| Formula | System | Functional | Remark | Result |
|---|---|---|---|---|
| the gas-phase dissociative electron attachment e⁻ + SiF2(NEtMe) → SiF(NEtMe)⁻ + F | - | ωB97M-V//ωB97X-D3(BJ) | not checked against measurements | thermochemical threshold energy at 0 K 4.69 eV |
| amorphous InGaZnO4 with one O atom replaced by N | avg. of 3 sites, 2 Ga + 1 Zn around the substituted O position | HSE06 hybrid DFT | a learned potential made the glass; not checked against measurements, and a related check on crystals missed; a single hole may be bound too weakly | transition level below conduction band (+1/0) 0.95 eV; transition level above valence band (+1/0) 1.55 eV |
| polar Pca2₁ phase of ZrO2 with 3.12 cat.% Sn | no applied stress, one SQS realization with cell contents Zr31SnO64 | HSE06 hybrid DFT | not checked against measurements | lattice constant a 5.275 Å; lattice constant b 5.055 Å; lattice constant c 5.084 Å |
| gaseous MoHCl4⁺ | rearranged, cation of: tetrachlorohydridomolybdenum | ωB97M-V//ωB97X-D3(BJ) | - | ground-state spin multiplicity 3 |
| SiH2(NEt2)2 adsorbed on β-Si3N4(0001) with 6.0 OH and 6.0 NH per nm² | coverage 0.67 per nm², intact | ωB97M-V//r2SCAN+rVV10 | not checked against measurements; the surface is metastable, as it has a lower form | adsorption energy (negative if bound) -0.91 eV |
| Si(100)-(2×1), with one H on each dimer atom | reaction Si-H* + SnCl4 → Si-Cl* + SnHCl3, 1.18 nm² cell, gas at 10 Pa | transition-state theory on optB88-vdW//r2SCAN+rVV10 | r2SCAN+rVV10 missed its lab check on sticking probabilities | Arrhenius activation energy of the reaction from the adsorbed state (250 °C) 0.89 eV; log10 of the rate constant of the reaction from the adsorbed state in s⁻¹ (250 °C) 3.8; log10 of the reverse rate constant in s⁻¹ (250 °C) 2.5; log10 of the reaction probability per collision (250 °C) -8.4 |
| CuAl2(001) surface reaction Al(CH3)2ClI* → Al(CH3)2Cl* + I* (θ phase, Al-terminated slab, 8.2 at./nm² of preadsorbed Cl) | in-plane cell area 1.46 nm² | RPBE//rev-vdW-DF2 | this method puts whole depositions too far uphill; the surface itself rearranges; the layer rearranges into a higher form than its reference, and a lower one may exist | reaction energy (each species adsorbed separately) -0.35 eV |
| polar orthorhombic (Pca21) HfO2 with In on 3.12% of the cation sites and Ta on 3.12% of the cation sites | stress-free, one quasi-random Hf30InTaO64 cell, uniform polarization reversal through the tetragonal structure | DFT-LDA | the same calculation in r2SCAN+rVV10 missed its lab check; real films switch at far lower fields | intrinsic coercive field from the path's steepest slope (forward) 19.0 MV/cm; intrinsic coercive field from the path's steepest slope (backward) 18.8 MV/cm |
| Cu3Au-type TiIr3 | - | r2SCAN meta-GGA | not checked against measurements | squared Drude plasma energy 35.8 eV² |
| gas-phase reaction Mo(CH2CHCH2)4 → Mo(CH2CHCH2)2 + CH2CHCH2CH2CHCH2 | - | transition-state theory on PBE0-D3(BJ) with Lindemann falloff | the same calculation in ωB97M-V missed its lab check on main-group rates; the saddle lies below the separated products; a ground state's spin is unsure; the products need a change of spin | log10 of the rate constant in s⁻¹ (300 °C, in 100 Pa of N2) 2.0 |
| monoclinic-phase HfO2(001) capacitor with TaN(001) electrodes | Ta atom (bonded to 6 N at 2.17 to 2.38 Å and 1 Ta at 2.82 Å; 4.3 Å into the electrode from the electrode's outer plane) in a stack | r2SCAN ΔSCF | atoms' shifts narrowly missed their lab check; one small model of the interface; the stack has a lower, rebuilt form | difference of the Ta 4f binding energy from that of gaseous TaF5 (the solid's counted from the Fermi level, and the gas's from the vacuum level) -11.92 eV; core-level Ta 4f binding-energy shift (relative to the mean line inside the electrode) 0.02 eV |
| gas-phase reaction NiO → Ni + O | - | ωB97M(2)//PBE0-D3(BJ) | not checked against measurements; a ground state's spin is unsure | reaction enthalpy at 298 K 437.8 kJ/mol |
| isolated neutral Sr–Ta diatomic system | lowest electronic state found, unrestricted calculation | scalar-relativistic r2SCAN | - | net number of unpaired spins (0.35 Å apart) 3; net number of unpaired spins (0.4 Å apart) 1; net number of unpaired spins (0.45 Å apart) 1; net number of unpaired spins (0.5 Å apart) 1; net number of unpaired spins (0.6 Å apart) 1; net number of unpaired spins (0.7 Å apart) 1 |
| clean W(110) | reaction HfCpCl3 → Hf(C5H5)Cl2* + Cl* (HfCpCl3 = trichloro(cyclopentadienyl)hafnium) at a full inhibitor layer of aniline (bound by aniline → C6H6N* + ½ H2; 2.0 per nm²), 10 Pa gas pressure, 1.48 nm² cell | transition-state theory on optB88-vdW//r2SCAN+rVV10 | not checked against measurements; from a constrained structure, not a true saddle; the product can fall back, so it assumes a further step that takes 1 s; with estimated vibrations | log10 of the net rate per site in s⁻¹, ignoring competing reactions (150 °C) -5.8; log10 of the net rate per site in s⁻¹, ignoring competing reactions (250 °C) -7.5; log10 of the net rate per site in s⁻¹, ignoring competing reactions (350 °C) -8.7 |
| methylated amorphous SiO2 (a model of SiOCH), with 2.8 Si-CH3 and 1.4 OH per nm² | bis(ethylcyclopentadienyl)ruthenium adsorbed on a full inhibitor layer of butyl(dimethylamino)dimethylsilane (bound by SiMe2(nBu)(NMe2) + H* → SiC6H15* + C2H7N; 0.7 per nm²), 1.45 nm² cell | ωB97M-V//r2SCAN+rVV10 | not checked against measurements; one patch of a glass that a learned potential made; the slab may have a lower form | molecular adsorption energy (negative if bound) -0.79 eV |
| In atom dissolved interstitially in amorphous Ta2O5 | charge state +3, EF at midgap, averaged over the lowest-energy site of each cell | r2SCAN meta-GGA | not checked against measurements; a learned potential made the glass | solution energy (against bulk In) -1.56 eV; solution energy (against a free In atom) -3.96 eV |